| compound | system | functional | remark | result |
|---|---|---|---|---|
| bare rutile TiO2(110) | band of the Mo-O stretch of O bonded to Mo and Ti (mixed with the symmetric Mo-O stretch of O bonded to Mo and two Ti; one mode per cell) at the reacting site after the step MoO2Cl2 → MoO2Cl* + Cl*, 1.1 nm² cell | r2SCAN+rVV10 | the product may have lower forms | average length of the stretching bonds 1.816 Å; Cartesian IFC between the bonded atoms in the bond direction 21.4 eV/Å²; band composition (share of the assigned motion) 66 % |
| a-SiO2 terminated by OH at an areal density of 4.1 nm⁻² | band of the Mo-Cl stretch of Cl bonded to Mo (one mode per cell) at the reacting site after the step O-H* + O-MoCl4* → (O)2MoCl3* + HCl (earlier: MoCl5 binds at O-H and loses Cl as HCl), supercell cross-section 1.5 nm² | r2SCAN+rVV10 | one small patch, and a learned potential made the glass; the product may have lower forms | average length of the stretching bonds 2.262 Å; Cartesian IFC between the bonded atoms in the bond direction 14.4 eV/Å² |
| pristine Al(111) | band of the antisymmetric Mo-Cl stretch of Cl bonded to Al and Mo (mixed with the antisymmetric Al-Mo stretch of Mo bonded to four Al and four Cl; Al-Cl stretch of Cl bonded to Al and Mo; one mode per cell) at the reacting site after the step MoCl5 → MoCl4* + Cl*, supercell cross-section 1.1 nm² | PBEsol | the product may have lower forms | average length of the stretching bonds 2.404 Å |
| Ge(100)-(2×1) surface made up of H–Ge–Ge–SH dimers with all SH groups on one side of the row | band of the S-H stretch of SH bonded to Ge (mixed with the S-H stretch of weakly hydrogen-bonded SH bonded to Ge; 2 modes per cell) at the reacting site before the step S-H* + Hf(NMe2)4 → S-Hf(NMe2)3* + HNMe2, supercell cross-section 1.3 nm² | PBEsol | - | average length of the stretching bonds 1.363 Å |